Task: estimate the LAK + Boltzmann transport with a constant mean free path result for rhombohedral Zr2Be17 (#166) (r2SCAN-relaxed structure) (remark: the same calculation in r2SCAN missed its lab check).
Answer: normal Hall coefficient at 295 K (low field along a, negative for n-type conduction) 1.60 ×10⁻¹⁰ m³/C, low-field ordinary Hall coefficient RH at 295 K for B ∥ c 0.831 ×10⁻¹⁰ m³/C and directional mean of the ordinary Hall coefficient for ωcτ ≪ 1 at 295 K (RH < 0 for electrons) 1.34 ×10⁻¹⁰ m³/C

Q: What does DD-PBE0 give for an interstitial O2 molecule in amorphous In-Zn oxide (In:Zn = 1:1) (mean over sites beside voids, Fermi level at the conduction band minimum, against O2 gas) (remark: a learned potential made the glass; not checked against measurements, and a related check on crystals missed; without dispersion)?
A: The defect formation energy, q = 0 is 1.60 eV, the defect formation energy, q = -1 is 0.66 eV and the defect formation energy, q = -2 is 0.08 eV.

Task: estimate the rev-vdW-DF2 on r2SCAN+rVV10 geometries result for one H2O molecule in methylated silica glass (SiCOH) with equal numbers of methyl groups and Si atoms (simulation cell Si22C22O33H66) (at the minimum-energy site of one simulation cell, centre 2.29 Å from the closest atom of the guest-free glass, closest contact H···O = 2.09 Å) (remark: not checked against measurements; the glass is a bond-switching model).
Answer: incorporation energy E_inc (free-gas reference, negative means bound) -0.40 eV

Q: What does r2SCAN ΔSCF on HSE06 geometries give for an N atom (bonded to 2 Si at 1.62 to 1.63 Å with an angle of 130°; 0.0 Å from the defect's centre; 1.8 Å into the amorphous SiO2 from the interface) at an N dangling bond (backed by two Si) (charge -1; 1.8 Å into the amorphous SiO2 from the interface) in a stack of nitrided SiO2 on Si(001) (remark: atoms' shifts narrowly missed their lab check; one small model of the interface)?
A: The defect-induced shift in the N 1s binding energy of the same atom is -3.39 eV.

Task: estimate the ωB97M-V//ωB97X-D3(BJ) result for the gas-phase dissociative electron attachment e⁻ + Mo(NtBu)H → Mo(NtBu)⁻ + H (remark: not checked against measurements).
Answer: Eth (thermochemical, 0 K) 2.21 eV

Task: estimate the r2SCAN+rVV10//rev-vdW-DF2 result for solid Hf(mmp)2(OtBu)2 (molecular crystal, space group P212121, 4 formula units per primitive cell, an ordered model of a disordered crystal) (remark: the same calculation in rev-vdW-DF2 missed its lab check on differences between like compounds).
Answer: sublimation energy at 0 K without ZPE 135.4 kJ mol⁻¹ and sublimation enthalpy at 298 K from the static energy with a −2RT correction 130.4 kJ mol⁻¹

Q: What does r2SCAN+rVV10 give for a TiO2/SnO2 superlattice (rutile phase, (101) stacking) (1/1 cation-layer stacking, stress-free Pc structure) (remark: not checked against measurements)?
A: The Sn-site ECoN is 6, the max. Sn displacement from ideal site is 0.01 angstrom and the max. O displacement from ideal site is 0.09 angstrom.

Task: estimate the LAK on r2SCAN geometries result for an O atom (bonded to 2 In, 1 Ga and 1 Zn at 1.82 to 2.17 Å) in a-In–Ga–Zn–O with cation ratio In:Ga:Zn = 10:1:1 (non-defective cell, melt-quench realization 1) (remark: such values missed their lab check; a learned potential made the glass).
Answer: ¹⁷O quadrupolar coupling constant C_Q -2.00 MHz

Q: What does PBEsol give for the band of the symmetric C-H stretch of CH3 bonded to Si (3 modes per cell) at the reacting site after the step Si-H* + SiMe3(NMe2) → Si-SiMe3* + HNMe2 on Si(111), with one H on each top Si atom (1.2 nm² cell) (remark: not checked against measurements; the product may have lower forms)?
A: The infrared band strength per cell for out-of-plane polarisation is 7.4 km/mol.

Q: What does PBE0-D3(BJ)//ωB97X-D3(BJ) give for dissociative electron capture by gaseous IrF3(NH2) to give IrF2(NH2) + F⁻ (remark: not checked against measurements)?
A: The Eth (thermochemical, 0 K) is 0.41 eV.

Task: estimate the r2SCAN-D4//ωB97X-D3(BJ) result for electron-impact production of I⁺ from gaseous AsI with neutral As and 2 free electrons in the final state (remark: not checked against measurements).
Answer: Eth (thermochemical, 0 K) 12.64 eV

Q: What does optB88-vdW//rev-vdW-DF2 give for surface-bound Al(CH3)F on aluminum-terminated Al3Ti(110) (remark: the same calculation in rev-vdW-DF2 missed its lab check)?
A: The formation energy taking Al(s), CH4(g), HF(g) and H2(g) as the reference states is -2.11 eV.

Task: estimate the r2SCAN+rVV10 result for an O atom (in C5H3F6O2; bonded to H and C; donating an H bond to O) of reacted hexafluoroacetylacetone (enol) (turned into C5H3F6O2 (with H from the slab, on Si)) on H-terminated Si0.5Ge0.5(100)-(2×1) (one H per dimer atom) (coverage 0.82 × 10¹⁴ cm⁻²) (remark: one random arrangement of the alloy; other products may be lower).
Answer: bonded O–H distance 0.97 angstrom, bonded O–C distance 1.34 angstrom, H-to-acceptor separation in the H bond donated to oxygen 1.83 angstrom and height relative to the topmost heavy atom of the surface before adsorption 3.4 angstrom

Q: What does rev-vdW-DF2//r2SCAN+rVV10 give for Sn(iPr)(NMe2)3 adsorbed on α-cristobalite SiO2(101) with 4.9 single silanols per nm² (coverage 0.61 per nm², reacted: SnC9H27N3 (with H2 from the surface, on O)) (remark: the same calculation in r2SCAN+rVV10 missed its lab check; other products may be lower)?
A: The reactive adsorption energy from the gas (negative if exothermic) is -1.83 eV.

Task: estimate the rev-vdW-DF2//r2SCAN+rVV10 result for the reaction HF(g) → HF(surface, split or whole) on anatase TiO2 (001), hydroxylated with 4.7 terminal OH per nm², at a HF coverage of 0.8 per nm² (periodic surface cell, 1.28 nm² in area) (remark: not checked against measurements; a rebuilt layer, which a real surface needn't reach).
Answer: average ΔE of reaction over the coverage range from zero to the present coverage -1.13 eV

Task: estimate the PBE0-D3(BJ)//ωB97X-D3(BJ) result for the gas-phase dissociative electron attachment e⁻ + Si(OMe)3(OAc) → Si(OMe)3⁻ + OAc (remark: not checked against measurements).
Answer: Eth (thermochemical, 0 K) 3.79 eV

Q: What does PBE0-D3(BJ)//ωB97X-D3(BJ) give for gaseous tBu-dad (name: 1,4-di-tert-butyl-1,4-diazabutadiene) (remark: this method's mean absolute error is over its lab check's limit)?
A: The adiabatic EA is 0.29 eV.

Task: estimate the optB88-vdW//rev-vdW-DF2 result for SiH3F* decomposition to SiH2F* + H* on the Si termination of C49-TiSi2(021) in the a < c < b cell setting (remark: not checked against measurements).
Answer: energy of reaction with all species adsorbed separately -0.87 eV

Task: estimate the RPBE + harmonic transition-state theory on rescaled r2SCAN geometries and vibrations result for P_i migration in orthorhombic nickel monosilicide (#62) (at rest P takes a site of Ni and pushes that atom out, in the slowest direction, along [001]) (remark: not checked against measurements; one saddle of the network is mostly a move of host atoms, with an assumed prefactor; most of the impurity would be trapped at vacancies, so a measured diffusivity would be lower; reaching this path from the most stable site may cost more).
Answer: log₁₀[D(100 °C)/(m² s⁻¹)] -28.0, log₁₀[D(400 °C)/(m² s⁻¹)] -18.3, log₁₀[D(800 °C)/(m² s⁻¹)] -13.9, apparent activation energy of the diffusion coefficient at 400 °C 1.59 eV and common logarithm of the diffusion frequency factor D₀ in m²/s at 400 °C -6.4

Q: What does rev-vdW-DF2 give for the reaction Al(N(CH3)2)(CH3)* → Al(N(CH3)2)* + CH3* on Mo(111) (remark: this method missed its lab check)?
A: The forward activation barrier from the adsorbed reactant is 0.41 eV.

Task: estimate the r²SCAN result for cubic magnesia (#225) (under uniaxial tension along [111], all other stress components relaxed) (remark: past the first instability in r2SCAN).
Answer: relative change in volume ΔV/V0 under 32.5% tensile strain 35.7 %, relative change in volume ΔV/V0 under 35% tensile strain 39.3 %, relative change in volume ΔV/V0 under 37.5% tensile strain 43.1 %, relative change in volume ΔV/V0 under 40% tensile strain 47.0 %, relative change in volume ΔV/V0 under 42.5% tensile strain 50.8 % and relative change in volume ΔV/V0 under 45% tensile strain 54.8 %

Q: What does transition-state theory on r2SCAN+rVV10 give for the reaction N-H* + MoCl5 → N-MoCl4* + HCl at a full inhibitor layer of acetic acid (bound by AcOH + NH2* → C2H3O2* + NH3; 4.3 per nm²), less one molecule per cell, on a-Si3N4 surface bearing 4.3 NH2 groups and 4.3 NH groups per nm² (surface cell area 1.16 nm², p = 10 Pa) (remark: not checked against measurements; a higher saddle may lie on the way; from a constrained structure, not a true saddle; its edge-sharing tetrahedra may be unusually reactive; one patch of a glass that a learned potential made; the by-product is still bonded; the slab has a lower form; with estimated vibrations)?
A: The log10 of the rate constant of the reverse reaction in s⁻¹ at 400 °C is 9.3.

Q: What does r²SCAN give for an O atom (bonded to 2 Ga and 1 Zn; 1.91 Å from the defect) at interstitial H (charge +1; as a hydroxyl; nearest metals In at 2.6 Å, Ga at 2.7 Å, Zn at 2.7 Å, Zn at 2.8 Å and Ga at 3.0 Å) in amorphous InGaZnO4 (remark: not checked against measurements; a learned potential made the glass; without the cell's charged background, about 0.2 eV higher per unit of positive charge; with the core hole its sign may differ)?
A: The O 1s binding energy shift without final-state effects, relative to the O average in the defect-free film is 0.48 eV and the O 1s binding energy shift in the initial-state approximation, relative to the same atom without the defect is 0.37 eV.

Task: estimate the HSE06 on r2SCAN geometries result for an In atom (bonded to 6 O; 3.99 Å from the defect) at an O vacancy holding one H (charge +1; as H on metal; the missing O was bonded to 3 In; nearest metals In at 2.1 Å, In at 2.1 Å, In at 2.1 Å, Ga at 3.5 Å and In at 3.8 Å) in a-In–Ga–Zn–O with cation ratio In:Ga:Zn = 3:1:1 (remark: such values missed their lab check, which had only other elements; a learned potential made the glass).
Answer: ¹¹⁵In nuclear quadrupole coupling constant (C_Q) -221 MHz

Task: estimate the r2SCAN on rescaled PBEsol geometries result for a substrate-free layer, 0.49 nm thick, parallel to the (110) plane of cubic cobalt (#225) (4 monolayers) (remark: this method missed its lab check on elements' work functions).
Answer: Φ 4.44 eV

Q: What does ωB97M(2)//PBE0-D3(BJ) give for the gas-phase reaction Hf(NMe2)4 + HF → HfF(NMe2)3 + HNMe2 (remark: not checked against measurements)?
A: The ΔH_298K for the reaction is -112.8 kJ mol⁻¹.

Q: What does r2SCAN+rVV10 on r2SCAN geometries give for amorphous SiO2 (densified) containing one interstitial Zn atom (defect charge 0, energetically preferred site of each cell, arithmetic mean over cells) (remark: not checked against measurements; the glass is a bond-switching model)?
A: The E_sol (ref. bulk Zn) is 1.47 eV and the E_sol vs. isolated Zn atom is -0.22 eV.

Q: What does B2GP-PLYP-D3(BJ)//ωB97X-D3(BJ) give for gaseous MoCl(NMe2) (name: chloro(dimethylamido)molybdenum) (remark: not checked against measurements; a ground state's spin is unsure)?
A: The adiabatic EA is 0.99 eV and the VDE (anion) is 1.39 eV.

Q: What does RPBE on r2SCAN geometries give for Ru on Cu's site at the top of the slip by 1/2[1-10] on (110) in Cu (Fm-3m) (remark: not checked against measurements)?
A: The ΔE_seg (site adjacent to the fault plane, nearest position, negative = segregation favored) is 0.232 eV and the E_seg at the most stable site near the fault, negative for binding is 0.015 eV.

Task: estimate the r2SCAN on r2SCAN+rVV10 geometries result for a freestanding ZrO2 membrane with (112) faces and 8 cation layers, derived from the tetragonal P42/nmc polymorph (planes indexed using lattice constants 3.6, 3.6, 5.2 Å, after adsorption of 2 H2O on each face of the 37 Å² cell) (remark: not checked against measurements; it may have no barrier to the lower form; only metastable).
Answer: energy measured from the monoclinic (P21/c) bulk and a reservoir of free H2O at 0 K 106.8 meV per cation

Task: estimate the r2SCAN+rVV10 result for the reaction P-O + H2 → P-H + H-O of one molecule with one P-O bond in amorphous Si28B6P4O75 (BPSG, 3 B : 2 P : 14 Si) (single site picked for low TS energy, d(P–O) = 1.56 Å, attacked P coordination 4 O, leaving O coordination 1 P + 1 Si, ∠P–O–Si = 152°) (remark: this method missed its lab check on reaction energies; the glass is a bond-switching model; other bonds change too).
Answer: ΔrG at 25 °C and gas partial pressures of 1 bar each 1.08 eV, ΔrG at 400 °C and gas partial pressures of 1 bar each 1.55 eV and ΔrG at 900 °C and gas partial pressures of 1 bar each 2.19 eV

Q: What does transition-state theory on r2SCAN+rVV10 give for the reaction Si-C + H2 → Si-H + H-C of one molecule with one Si-C bond in amorphous SiBCN (hydrogen content 8 at.%, cell composition Si28B24N54C8H10) (at one 1.77 Å bond picked for a low transition state and for a low product, with the attacked Si bonded to 2 N and 1 C, and the leaving C to 1 B and 2 Si at angles of 110° and 117° to the bond) (remark: not checked against measurements; the glass is a bond-switching model; other bonds change too; this glass's gap and easiest reactions may be those of defects; may be several orders of magnitude too high; the attacked bond doesn't fully break; no tunnelling or back reaction)?
A: The decadic logarithm of the rate coefficient in s⁻¹ for a molecule in the site neighbouring the bond at 25 °C is -5.8 and the decadic logarithm of the rate in s⁻¹, normalised per bond, with the dissolved molecules in equilibrium with 1 bar of gas at 25 °C is -8.3.